formula & space group & method & theoretical VBM–CBM gap [eV] \\
\hline
Ca$_2$AuAsO$_6$ & C2/m, #12 & RS-DDH & 3.88 \\